Simulation summary

We ran v2-sregTM on a sheet of SbAt3 (space group R-3) (2 layers) and found that its calculated bandgap energy is 1.7 eV.
We ran HSE on a (110)-oriented surface of Ti5Mo3 (space group P4/mmm) (d_slab = 9.0 Å) and found that its calculated bandgap energy is 0.0 eV. As measured, bulk Ti0.625Mo0.375 (alloy, bcc, Im-3m) has a band gap of 0 eV (a metal, no gap).